First-principles data

DFT-PBEsol predicts that Si substituting for Mo at the Σ9 (114)[1-10] symmetric tilt grain boundary in bcc Mo (1 Si atom per 0.21 nm² of GB, loaded normal to the GB at 0 K, lateral dimensions fixed, 36-site bicrystal, minimum width 4.5 Å, GB spacing 14 Å, strain relative to the clean bicrystal length, tension positive) (remark: not fully relaxed) has a normal traction at 12.75% strain of 15.8 GPa, a normal traction at 13.5% strain of 14.5 GPa and a normal traction at 15% strain of 17.6 GPa.